Calculated properties

[ωB97M-V//ωB97X-D3(BJ)] gas-phase dissociation Mo(CO)5(NMe3)⁺ → Mo(CO)4(NMe3) + CO⁺ (remark: not checked against measurements; far from the other functionals): dissociation energy at 0 K = 8.60 eV
[ωB97M-V//ωB97X-D3(BJ)] gas-phase dissociation SbH(tBu)2⁻ → SbH(tBu) + tBu⁻ (remark: not checked against measurements; the ion is at best metastable): dissociation energy at 0 K = 1.74 eV
[ωB97M-V//ωB97X-D3(BJ)] dissociation of AsCl2(NiPr2)⁻ into AsCl(NiPr2) and Cl⁻ in the gas phase (remark: not checked against measurements): dissociation energy at 0 K = 1.07 eV
[ωB97M-V//ωB97X-D3(BJ)] gas-phase dissociation Sn(allyl)Cl3⁺ → Sn(allyl)Cl2⁺ (rearranged) + Cl (remark: not checked against measurements): dissociation energy at 0 K = 1.74 eV
[ωB97M-V//ωB97X-D3(BJ)] gas-phase dissociation TeMePh⁻ (in loosely held pieces) → TeMe⁻ + Ph (remark: not checked against measurements; the ion is at best metastable): dissociation energy at 0 K = 1.01 eV
[ωB97M-V//ωB97X-D3(BJ)] gas-phase dissociation W(CO)5(thf)⁻ (in loosely held pieces) → W(CO)4(thf)⁻ + CO, thf: tetrahydrofuran (remark: not checked against measurements): dissociation energy at 0 K = 1.61 eV
[ωB97M-V//ωB97X-D3(BJ)] gas-phase dissociation Zr(SiMe3)(OMe)3⁻ → Zr(SiMe3)(OMe)2 + OCH3⁻ (remark: not checked against measurements; the ion is at best metastable; a dipole-bound anion wouldn't show in this basis): dissociation energy at 0 K = 3.66 eV
[ωB97M-V//ωB97X-D3(BJ)] gas-phase dissociation AlMe(NiPr2)⁺ → AlMe + NiPr2⁺ (rearranged) (remark: not checked against measurements): dissociation energy at 0 K = 1.42 eV
[ωB97M-V//ωB97X-D3(BJ)] gas-phase dissociation TiCl4(py)⁻ → TiCl3(py)⁻ + Cl, py: pyridine (remark: not checked against measurements; far from the other functionals): dissociation energy at 0 K = 4.09 eV
[ωB97M-V//ωB97X-D3(BJ)] gas-phase dissociation BCl2(hfac)⁺ → BCl(hfac)⁺ + Cl, hfac: hexafluoroacetylacetonato (remark: not checked against measurements): dissociation energy at 0 K = 0.42 eV
[ωB97M-V//ωB97X-D3(BJ)] gas-phase dissociation S(NMe2)2⁻ (in loosely held pieces) → S(NMe2)⁻ + NMe2 (remark: not checked against measurements; the ion is at best metastable): dissociation energy at 0 K = 0.46 eV
[ωB97M-V//ωB97X-D3(BJ)] gas-phase dissociation CrO2(NEtMe)2⁻ → CrO(NEtMe)2⁻ + O (remark: not checked against measurements; the double hybrid and the other functionals disagree): dissociation energy at 0 K = 5.27 eV
[ωB97M-V//ωB97X-D3(BJ)] gas-phase dissociation TeMePh⁺ → TePh + CH3⁺ (remark: not checked against measurements): dissociation energy at 0 K = 4.41 eV
[ωB97M-V//ωB97X-D3(BJ)] gas-phase dissociation MnCp(CO)(NCMe)⁺ → Mn(CO)(NCMe)⁺ (rearranged) + Cp, NCMe: acetonitrile (remark: not checked against measurements; a ground state's spin is unsure): dissociation energy at 0 K = 3.27 eV
[ωB97M-V//ωB97X-D3(BJ)] gas-phase dissociation Sc(OH)(OiPr)2⁻ → Sc(OiPr)2⁻ + OH (remark: not checked against measurements): dissociation energy at 0 K = 4.91 eV
[ωB97M-V//ωB97X-D3(BJ)] gas-phase dissociation CoCp(NMe3)⁻ (in loosely held pieces) → CoCp⁻ + NMe3 (remark: not checked against measurements; a structure keeps a stray imaginary mode; the ion is at best metastable; a dipole-bound anion wouldn't show in this basis): dissociation energy at 0 K = 0.12 eV
[ωB97M-V//ωB97X-D3(BJ)] gas-phase dissociation BCl2(hfac)⁻ → BCl(hfac)⁻ + Cl, hfac: hexafluoroacetylacetonato (remark: not checked against measurements): dissociation energy at 0 K = 3.49 eV